{"compound": "(110) aluminum antimonide surface", "method": "band alignment (HSE06, as a correction to r2SCAN+rVV10)", "band-edge margin for hydrogen production at pH 7 with the HSE06 hybrid functional [eV]": 0.57, "VBM offset below the O₂/H₂O redox level at pH 7 (HSE06) [eV]": -0.09, "min(HER margin, OER margin) at pH = 7 (HSE06, most stable surface) [eV]": -0.09}